When ZrZnCoAl (#216) is calculated with HSE06, the lowest optical phonon at the zone centre (negative if imaginary) is 132.9 cm⁻¹.
We ran PET-OMat-S (machine-learned potential) on ScCu$_{2}$GaO$_{4}$ (#164) and found that its lowest optical phonon at the zone centre (negative if imaginary) is 45.83 cm⁻¹, its mean lattice thermal conductivity at 300 K is 11.71 W/(m K), its lattice thermal conductivity across the c axis at 300 K is 9.567 W/(m K), its lattice thermal conductivity along the c axis at 300 K is 16.01 W/(m K) and its mean lattice thermal conductivity at 300 K with a single isotope of each element is 11.88 W/(m K).
We ran HSEsol on SrCaSe$_{4}$ (#13) and found that its lowest optical phonon at the zone centre (negative if imaginary) is 27.62 cm⁻¹.
When MgK$_{2}$ZnF$_{6}$ (#225) is calculated with r2SCAN, the lowest optical phonon at the zone centre (negative if imaginary) is 81.74 cm⁻¹, the mean electronic relative permittivity is 2.126, the long-wavelength refractive index (mean over directions) is 1.458 and the birefringence (extraordinary less ordinary index) is 0.000.
When VPd (#51) (-0.75% axial strain in the [100] direction) is calculated with HSE06, the lowest optical phonon at the zone centre (negative if imaginary) is -231.0 cm⁻¹.
We ran PBEsol on CaMgZn$_{2}$Cd (#119) and found that its lowest optical phonon at the zone centre (negative if imaginary) is 94.23 cm⁻¹.
When Sr$_{2}$BeSb$_{2}$ (#36) is calculated with r2SCAN, the lowest optical phonon at the zone centre (negative if imaginary) is 50.81 cm⁻¹.
We ran r2SCAN on chalcopyrite CdSiAs2 (I-42d) (-1% biaxial strain in the (100) plane) and found that its lowest optical phonon at the zone centre (negative if imaginary) is 49.71 cm⁻¹.
We ran r²SCAN+D3(BJ) on BiHAt$_{2}$ (#194) and found that its lowest optical phonon at the zone centre (negative if imaginary) is -220.7 cm⁻¹.
We ran PET-MAD-S 1.6 (machine-learned potential) on Cd2Hg2ZnTe5 (Cm) and found that its lowest optical phonon at the zone centre (negative if imaginary) is 19.78 cm⁻¹.
When MgCdSn$_{2}$Sb$_{4}$ (#82) is calculated with r2SCAN, the lowest optical phonon at the zone centre (negative if imaginary) is 40.10 cm⁻¹.
When tantalum disulphide (#166) (-0.8% axial strain in the [1-100] direction) is calculated with HSE06+D3(BJ), the lowest optical phonon at the zone centre (negative if imaginary) is 240.3 cm⁻¹.